[HSE06 hybrid DFT] UCoGa5 in P4/mmm: density of states within about 0.2 eV of the Fermi level = 0.299 states/eV per atom